amorphous In-Ga oxide (In:Ga = 1:1), In atom (bonded to 6 O; 4.00 Å from the defect) at an O vacancy holding one H (charge -1; as H on metal; the missing O was bonded to 2 In and 1 Ga; nearest metals In at 1.8 Å, In at 2.1 Å, Ga at 2.1 Å, In at 3.7 Å and Ga at 3.7 Å); LAK on r2SCAN geometries (remark: such values missed their lab check, which had only other elements; a learned potential made the glass; metals trap two of the electrons, and in HSE06 such forms are almost never as stable as charge +1; the sign means little, as η is near 1); ¹¹⁵In NMR quadrupolar coupling parameter C_Q 142 MHz
gas-phase dissociative ionization e⁻ + Si(NMe2)4 → Si(NMe2)3⁺ + NMe2 + 2 e⁻; B2GP-PLYP-D3(BJ)//ωB97X-D3(BJ) (remark: not checked against measurements); thermodynamic threshold energy at 0 K 9.00 eV
gaseous ZnF(OH)⁻, doublet, anion of: fluoro(hydroxo)zinc; ωB97X-D3(BJ); interatomic distance d(Zn-F) 1.899 Å; interatomic distance d(Zn-O) 1.906 Å; F–Zn–O angle 115 °
bare Cu(111), tricarbonyl(2,3-dimethylbutadiene)ruthenium adsorbed on a full inhibitor layer of acetylacetone (enol) (bound by Hacac → C5H7O2* + ½ H2; 2.7 per nm²), 1.48 nm² cell; transition-state theory on optB88-vdW//r2SCAN+rVV10 (remark: not checked against measurements; the inhibitors move aside, over an unknown barrier; with estimated vibrations); common logarithm of k_des in s⁻¹ for the molecularly adsorbed species leaving intact at 150 °C 11.7; common logarithm of k_des in s⁻¹ for the molecularly adsorbed species leaving intact at 250 °C 13.0
gaseous CuHCl⁺, rearranged, cation of: chlorohydridocopper; ωB97M-V//ωB97X-D3(BJ); 2S+1 (ground state) 1
non-crystalline HfO2 with 6.7 surface OH groups per square nanometer, reaction O-H* + GeH4 → O-GeH3* + H2, in-plane cell area 1.19 nm²; optB88-vdW//r2SCAN+rVV10 (remark: not checked against measurements; one patch of a glass that a learned potential made); reaction energy to the adsorbed products, relative to the separated reactants -0.07 eV; overall energy change of reaction from isolated reactants to isolated products 0.03 eV; reaction energy for desorption of the gaseous product 0.10 eV
α-Al2O3 [R-3c, #167], hafnium atom occupying an aluminum lattice site, neutral charge state, 1 unpaired electron, defect concentration 1 × 10²⁰ cm⁻³; r2SCAN + T-matrix and Boltzmann transport (remark: this method missed its lab check; leaves out scattering by the defect's spin or reorientation); mean phonon-defect scattering rate τ⁻¹ at a frequency of 2 THz 5.0 ns⁻¹; mean phonon-defect scattering rate τ⁻¹ at a frequency of 3 THz 190 ns⁻¹; mean phonon-defect scattering rate τ⁻¹ at a frequency of 4 THz 430 ns⁻¹; mean phonon-defect scattering rate τ⁻¹ at a frequency of 6 THz 81 ns⁻¹; mean phonon-defect scattering rate τ⁻¹ at a frequency of 8 THz 88 ns⁻¹; mean phonon-defect scattering rate τ⁻¹ at a frequency of 12 THz 140 ns⁻¹
amorphous SiO2 with 4.1 OH per nm², tricarbonyl(trimethylenemethane)ruthenium adsorbed on a full inhibitor layer of 2,2,6,6-tetramethyl-3,5-heptanedione (enol) (bound by Hthd + OH* → C11H19O2* + H2O; 1.4 per nm²), 1.45 nm² cell; transition-state theory on r2SCAN+rVV10 (remark: not checked against measurements; one patch of a glass that a learned potential made; the reference layer relaxed to a lower form; the slab has a lower form; with estimated vibrations); common logarithm of k_des in s⁻¹ for the molecularly adsorbed species leaving intact at 150 °C 12.3